sillimanite (Al2SiO5) by DFT (r2SCAN) => enthalpy of formation -3.20 eV per atom [expt.: formation enthalpy -3.35 eV/atom (sillimanite, 298.15 K)]
Cl1 O3 Sc1 Sr2 in P4/nmm, (1 0 0) surface, 10.2 Å film by hybrid DFT (HSE06) => mean nearest-neighbour (NN) spacing 2.276 Å, height difference between the highest and lowest nuclei in the film 8.533 Å, shortest interatomic distance 1.949 Å
H-phase Ti2AlC by PBEsol+DMFT => largest screened d-shell local moment in the paramagnetic phase 0.060 μB, max. instantaneous d moment 1.558 μB
Sr3Mg2Zn7 intermetallic in C2/m by SG4 (remark: doubtful: it includes the strain energy of another functional's geometry) => enthalpy of formation -0.14 eV per atom
As1 H1 Sr1 in P21/m, silicon-for-arsenic substitution, 1 in 16 by PBE0 => calculated energy separation between the highest filled and lowest empty states 1.156 eV, total magnetic moment per cell 1 μB, largest atomic spin magnetic moment 0.191 μB
LaNi2Ga intermetallic in P63/mmc, (10-10) surface, 14.4 Å film by hybrid DFT (HSE06) => calculated bandgap 0.00 eV
BaPdAgZn intermetallic in R3m by rev-vdW-DF2 => DOS within ~0.2 eV of EF 0.402 states/eV per atom, mean Fermi velocity ⟨vF⟩ 5.651 10⁵ m/s
H3 I3 N2 in P21/m, germanium-for-nitrogen substitution (4-fold site), 1 in 8 by rVV10 (remark: doubtful: the moment doesn't fit the electron count, so bands are partly filled on this k-mesh) => calculated largest energy gap near the Fermi level 0.404 eV, calculated energy separation between the highest filled and lowest empty states 0.000 eV
Mg2 O1 S1 in Pmmn, neutral hydrogen interstitial defect, 32-atom cell, from the pure elements by PET-OMat-S+D3(BJ) (machine-learned potential) => E_f 2.24 eV
barium titanium oxide Ba2Ti13O22 in Cmce, sulfur-for-oxygen substitution (site 5 of 7), 1 in 44 by hybrid DFT (HSE06) (remark: doubtful: the cell isn't fully relaxed) => calculated largest energy gap near the Fermi level 0.436 eV, calculated energy separation between the highest filled and lowest empty states 0.436 eV
strontium gold tin sulfide SrAu2SnS4 in I222, (1 0 0) surface, 16.2 Å film by DFT (r2SCAN) => mean nearest-neighbour (NN) spacing 2.402 Å, height difference between the highest and lowest nuclei in the film 16.62 Å, shortest interatomic distance 2.258 Å
Al3 Co1 Cu2 Sc2 Zr1 in Amm2 by PBEsol+DMFT => calculated bandgap 0.00 eV
BaCa2Mg9 in C2/m, Sn substituting for Mg (site 2 of 3), 1 in 27 by hybrid DFT (HSE06) => DOS within ~0.4 eV of EF 0.500 states/eV per atom
calcium iridium zinc silicide Ca2Ir4ZnSi3 in P-4m2, aluminum-for-silicon substitution (4-fold site), 1 in 9 by DFT (r2SCAN) => DOS within ~0.4 eV of EF 0.309 states/eV per atom
ordered In0.2Ga0.8P0.4Sb0.6 in R3m, neutral gallium vacancy (site 1 of 4), 30-atom cell by DFT (r2SCAN) => DOS within ~0.4 eV of EF 0.248 states/eV per atom
silver chromium aluminum sulfide AgCr4AlS8 in F-43m, neutral chromium vacancy, 28-atom cell, from the pure elements by r2SCAN+rVV10 (remark: not the ground state) => E_f 4.78 eV
SrAu5Zn intermetallic in I-4m2, (1 0 0) surface, 10.7 Å film by hybrid DFT (HSE06) => calculated bandgap 0.00 eV
S4 Se2 Zr3 in P-3m1, tellurium-for-selenium substitution, 1 in 14 by r2SCAN+rVV10 => substitution energy E_sub 0.87 eV
scandium niobium silicide Sc2NbSi2 in P4/mbm, (1 0 0) surface, 13.7 Å film by hybrid DFT (HSE06) => vacuum work function 3.55 eV
Ti3Rh2Pd in P4/mmm by DFT (PBEsol) => C33 248.0 GPa, C44 60.54 GPa, Voigt-Reuss-Hill Poisson ratio ν_VRH 0.388, polycrystalline P-wave velocity 5.464 km/s, isotropic aggregate VS 2.340 km/s, Debye temperature from elastic constants 321.6 K
barium bismuth iodide Ba4BiI5 in Immm, neutral barium vacancy (6-fold site), 30-atom cell by hybrid DFT (HSE06) => average outward displacement of the defect's nearest neighbors 0.053 Å, maximum host-atom displacement Δr_max 0.358 Å
ordered Ti5Ge1.5Si1.5 in Amm2, neutral germanium-on-titanium antisite (next to 3 Ge, 3 Si and 2 Ti), 32-atom cell, from the pure elements by hybrid DFT (HSE06) (remark: doubtful: it includes the strain energy of another functional's geometry) => E_f 2.39 eV
strontium magnesium phosphide SrMg5P4 in P-3m1 by HLE16 => electron effective mass m* 0.48 m_e
Au3In intermetallic, slab cut parallel to the (001) plane, about 10 Å thick by LDA+SOC => vacuum work function 4.96 eV
Zr6PdSn2 intermetallic in P31m, indium-for-tin substitution, 1 in 6 by PET-OMat-S (machine-learned potential) => substitution energy E_sub 0.84 eV
FeAl3Si2 in Pbcn by DFT (r2SCAN) => DOS within ~0.4 eV of EF 0.245 states/eV per atom
La2Si2O7 (lanthanum disilicate) in P43212 by DFT (r2SCAN) => enthalpy of formation -3.42 eV per atom
Sr2MgAg intermetallic in P4/mmm by DFT (PBEsol) => enthalpy of formation -0.13 eV per atom
HfCrRuAl intermetallic in F-43m, (1 1 0) surface, 6.6 Å film by DFT (PBEsol) => vacuum work function 4.45 eV
β-Ti3Au in Pm-3n, Mo substituting for Au, 1 in 8 by MACE-MPA-0 (machine-learned potential) => substitution energy E_sub 1.78 eV
C4 Ca1 Mg3 O12 in R32, selenium-for-oxygen substitution (site 2 of 3), 1 in 24 by r2SCAN+rVV10 (remark: doubtful: it includes the strain energy of another functional's geometry) => substitution energy E_sub 5.74 eV
rubidium sodium manganese oxide Rb2NaMnO4 in P21/m, (0 1 0) surface, 8.9 Å film by DFT (r2SCAN) => surface energy 0.45 J/m2